DFT results

We ran DD-PBE0 on a molecule of O₂ occupying an interstice of the amorphous In₂O₃ network (at a site next to a void, relaxing in charge state 0 to triplet O₂ with one O–In bond of 2.50 Å and the other O not bonded to any metal) (remark: a learned potential made the glass; not checked against measurements, and a related check on crystals missed; one site in one model) and found that its trap depth E_c − E_t (0/-) is 1.35 eV.

When interstitial H in amorphous In-Ga-Zn oxide (In:Ga:Zn = 1:1:2) (mean over sites) is calculated with HSE06 (remark: a learned potential made the glass; not checked against measurements; the RPA puts such levels lower in energy), the level depth E_C − ε(+1/-1) with charge -1 limited to the hydride form is -0.86 eV.

When O₂ as a molecular interstitial in an amorphous oxide with cation composition In:Zn = 1:5 (at a site beside a void where it rests at charge 0 as a triplet O2 molecule, with O bonded to In at 2.62 Å, and O bonded to Zn at 2.44 Å) is calculated with HSE06 (remark: a learned potential made the glass; not checked against measurements, and a related check on crystals missed; one site in one model; includes a lasting rearrangement of the glass), the trap depth E_c − E_t (0/2-) is 1.03 eV, the trap depth E_c − E_t (0/-) is 1.54 eV and the trap depth E_c − E_t (-/2-) is 0.52 eV.

When Ag_B defect in a freestanding h-BN monolayer is calculated with HSE06 (remark: the conduction band edge is a weakly bound state; such values missed their lab check), the trap depth E_c − E_t (+/0) is 6.02 eV, the trap depth E_c − E_t (0/-) is 2.45 eV and the trap depth E_c − E_t (-/2-) is -0.03 eV.

When fluorine incorporated in place of oxygen in an amorphous oxide of In, Ga and Zn in the atomic ratio 2:1:1 (4-fold O site, pre-defect distances 1.99/2.02 Å to Zn and 2.15/2.17 Å to In) is calculated with HISS (remark: a learned potential made the glass; not checked against measurements; one site in one model; includes a lasting rearrangement of the glass), the trap depth E_c − E_t (+/-) is 0.03 eV.

We ran r²SCAN on nitrogen incorporated in place of oxygen in an amorphous oxide of In, Ga and Zn in the atomic ratio 1:4:1 (O site, originally CN = 3 with r(O–Ga) = 1.83, 1.92, 2.15 Å) (remark: a learned potential made the glass; not checked against measurements, and a related check on crystals missed; a single hole may be bound too weakly; one site in one model) and found that its trap depth E_c − E_t (0/-) is 1.01 eV and its trap level E_t − E_v (0/-) is 0.82 eV.

We ran HSE06 (relaxed in HSE06) on O_i in amorphous InGaZnO₄ with a low mass density of 4.75 g/cm³ (at a site where it rests at charge 0 as a peroxide ion, with O bonded to Ga at 1.94 Å, Zn at 2.21 Å, and O bonded to Ga at 2.05 Å, In at 2.21 Å) (remark: a learned potential made the glass; not checked against measurements, and a related check on crystals missed; one site in one model; includes a lasting rearrangement of the glass) and found that its trap depth E_c − E_t (0/-) is 1.24 eV, its trap depth E_c − E_t (-/2-) is 1.45 eV, its trap level E_t − E_v (0/2-) is 1.38 eV, its trap level E_t − E_v (0/-) is 1.48 eV and its trap level E_t − E_v (-/2-) is 1.27 eV.

When the F dopant at the O site of amorphous In-Zn-O with cation ratio In:Zn = 5:1 (fourfold O site in the pristine host, with Zn at 2.07 Å and In at 2.16, 2.19 and 2.33 Å) is calculated with HSE06 (remark: a learned potential made the glass; not checked against measurements; one site in one model; includes a lasting rearrangement of the glass), the trap depth E_c − E_t (+/-) is -1.17 eV.

We ran DD-PBE0 on the N dopant at the O site of amorphous In-Zn-O with cation ratio In:Zn = 1:1 (O site, originally CN = 3 with r(O–In) = 2.08, 2.12, 2.15 Å) (remark: a learned potential made the glass; not checked against measurements, and a related check on crystals missed; a single hole may be bound too weakly; one site in one model; may include the glass's own relaxation; includes a lasting rearrangement of the glass) and found that its trap depth E_c − E_t (+/0) is 1.72 eV and its trap level E_t − E_v (+/0) is 0.89 eV.

We ran HSE06 (relaxed in HSE06) on O interstitial in amorphous In-Ga-Zn-O (In:Ga:Zn = 1:1:4) (at a site where it rests at charge 0 as a peroxide ion, with O bonded to Zn at 2.03 Å, Zn at 2.10 Å, Zn at 2.11 Å, and O bonded to Zn at 1.96 Å, In at 2.26 Å) (remark: a learned potential made the glass; not checked against measurements, and a related check on crystals missed; the RPA puts such levels lower in energy; one site in one model) and found that its trap depth E_c − E_t (0/2-) is 0.78 eV.

When O₂ as a molecular interstitial in an amorphous oxide with cation composition Ga:Zn = 1:5 (at a site next to a void, relaxing in charge state 0 to triplet O₂ with one O–Zn bond of 2.40 Å and the other O not bonded to any metal) is calculated with HSE06 (remark: a learned potential made the glass; not checked against measurements, and a related check on crystals missed; one site in one model), the trap depth E_c − E_t (0/2-) is 0.95 eV, the trap depth E_c − E_t (0/-) is 1.14 eV and the trap depth E_c − E_t (-/2-) is 0.76 eV.

We ran r²SCAN on O interstitial in amorphous In-Ga-Zn-O (In:Ga:Zn = 1:2:1) (at a site where it rests at charge 0 as a peroxide ion, with O bonded to Zn at 2.08 Å, Ga at 2.17 Å, In at 2.22 Å, and O bonded to Ga at 2.12 Å, In at 2.18 Å) (remark: a learned potential made the glass; not checked against measurements, and a related check on crystals missed; a single hole may be bound too weakly; one site in one model; a lower form of another sort isn't counted) and found that its trap depth E_c − E_t (0/-) is 0.77 eV and its trap level E_t − E_v (0/-) is 0.64 eV.